With transition-state theory on rev-vdW-DF2//r2SCAN+rVV10, we obtain for the reaction AlCl3 → AlCl2* + Cl* at a full inhibitor layer of (dimethylamino)trimethylsilane (bound by SiMe3(NMe2) → SiC5H14N* + ½ H2; 2.0 per nm²) on bare W(110) surface (in-plane cell area 1.48 nm², pressure of the gas 10 Pa) (remark: not checked against measurements; from a constrained structure, not a true saddle; the inhibitors move aside, over an unknown barrier; the top may be a constrained point on the way into the layer; with estimated vibrations) an activation energy of the reaction from the adsorbed state, from the local Arrhenius slope at 250 °C of 0.67 eV, a log10 of the surface reaction rate constant relative to the adsorbed state, k in s⁻¹, T = 250 °C of 6.2 and a log10 of the reaction probability per impingement at T = 250 °C of -0.1.

With r2SCAN ΔSCF, we obtain for a Zn atom (neighbours O at 1.93, 2.02, 2.10, 2.10 and 2.21 Å; nearest metal Zn at 2.67 Å) in amorphous oxide with a metal composition of In:Ga:Zn = 2:2:1 (quenched sample no. 4, free of defects) (remark: not checked against measurements; a learned potential made the glass) a ΔBE(Zn 2p) relative to the Zn mean in the defect-free film of -0.08 eV.

Calculations on interstitial Cr in diamond cubic Si [Fd-3m] (in the lowest form on its migration path) with DFT (r2SCAN) (remark: this method missed its lab check) yield a relaxation volume of the defect with charge +1, electron chemical potential at the VBM of 7.7 Å³ and an Ω_rel for q = +1 with EF at the conduction-band minimum of 4.8 Å³.

Calculations on the gas-phase ion-pair formation e⁻ + AlMe(CF3) → AlMe⁺ + CF3⁻ + e⁻ with CCSD(T)//ωB97X-D3(BJ) (remark: not checked against measurements) yield a reaction threshold energy from thermochemistry at 0 K of 7.91 eV.

With LC-ωPBE-D3(BJ)/SMD//B3LYP-D4 with no outer waters, we obtain for the exchange reaction HF + [VO2(OH)2]⁻ ⇌ H2O + [VO2F(OH)]⁻ in aq. solution (remark: not checked against measurements, and ωB97M-V/SMD's mean absolute error on binding constants is 8.1 log units) a log K at 25 °C of 8.6.

Calculations on (CH3)2NNH2* dissociation to CH3N(CH3)NH* + H* over ε-TaN(10-11) with N termination with r2SCAN+rVV10//rev-vdW-DF2 (remark: not checked against measurements) yield a ΔE of reaction with adsorbates at infinite separation of -1.53 eV.

Calculations on Pb grown pseudomorphically on Mg(0001) with DFT (PBEsol) (remark: the same calculation in r2SCAN+rVV10 missed its lab check on wetting; a layer relaxed to another structure in this method) yield a ΔEf (ML 3) per atom vs. unstrained bulk metal of 0.14 eV.

Calculations on an O atom (bonded to 2 Ga and 1 Zn; 3.01 Å from the defect) at interstitial H (charge -1; as H on metal; nearest metals Zn at 1.7 Å, Zn at 1.8 Å, Ga at 3.0 Å, Ga at 3.0 Å and Zn at 3.2 Å) in amorphous InGaZnO4 with LAK on r2SCAN geometries (remark: such values missed their lab check; a learned potential made the glass; usually not the lowest form at this charge) yield an oxygen-17 quadrupolar coupling C_Q of 3.76 MHz.